Computed values

With PBE+D2, we obtain for Si3Ge3N8 (C2) (remark: doubtful: it includes the strain energy of another functional's geometry) an energy of mixing from Ge3N4 and Si3N4 in the I-43d structure of 1.650 meV/atom.
With DFT (PBEsol), we obtain for tetragonal ordered Si$_{0.5}$Ge$_{2.5}$N$_{4}$ (I$\bar{4}$, #82) an energy of mixing from Ge3N4 and Si3N4 in the I-43d structure of 2.833 meV/atom.